Computed values

gas-phase dissociative electron attachment e⁻ + EtPO3H2 → CH3CHP(O)(OH)2 + H⁻, parent molecule: ethylphosphonic acid
functional: ωB97M-V//ωB97X-D3(BJ)
remark: not checked against measurements
0 K thermochemical threshold energy: 3.44 eV

the gas-phase ion-pair formation e⁻ + InMe2(dmae) → InMe2⁻ + dmae⁺ (rearranged) + e⁻, dmae: 2-dimethylaminoethoxo
functional: PBE0-D3(BJ)//ωB97X-D3(BJ)
remark: not checked against measurements
0 K thermochemical threshold energy: 7.66 eV

gas-phase ion-pair formation e⁻ + InMe(NH2)2 → InMe(NH2)⁺ + NH2⁻ + e⁻
functional: ωB97M-V//ωB97X-D3(BJ)
remark: not checked against measurements
0 K thermochemical threshold energy: 8.71 eV

ScCl$_3$⁻ + C$_2$H$_4$ channel of dissociative attachment to ScCl$_3$(C$_2$H$_4$) in the gas phase
functional: PBE0-D3(BJ)//ωB97X-D3(BJ)
remark: not checked against measurements
0 K thermochemical threshold energy: -1.03 eV

gas-phase dissociative electron attachment e⁻ + 4-FC6H4NH2 → C6H4F⁻ (SMILES Fc1cc[c]cc1) + NH2, parent molecule: 4-fluoroaniline
functional: B2GP-PLYP-D3(BJ)//ωB97X-D3(BJ)
remark: not checked against measurements
0 K thermochemical threshold energy: 3.12 eV

the gas-phase dissociative electron attachment e⁻ + YH(vinyl)2 → YH(vinyl)⁻ + C2H3
functional: r²SCAN-D4//ωB97X-D3(BJ)
remark: not checked against measurements
0 K thermochemical threshold energy: 2.64 eV

gas-phase dissociative electron attachment e⁻ + Mo(NtBu)2(OH)2 → Mo(NtBu)(OH)2⁻ + NtBu
functional: B2GP-PLYP-D3(BJ)//ωB97X-D3(BJ)
remark: not checked against measurements
0 K thermochemical threshold energy: 4.21 eV

MoF$_3$Cl$_2$⁻ formation by electron attachment to gas-phase MoF$_3$Cl$_3$ with loss of a neutral chlorine atom
functional: r²SCAN-D4//ωB97X-D3(BJ)
remark: not checked against measurements
0 K thermochemical threshold energy: -1.22 eV